First-principles data

- Ca2AgBiS4 [P2/m]: hybrid DFT (HSE06) theoretical band gap 2.12 eV
- Sr3Ti2AlO9 [No. 164], Hf substitutional on Ti, 1 in 6: DFT-PBEsol density of states within about 0.4 eV of the Fermi level 0.387 states/eV per atom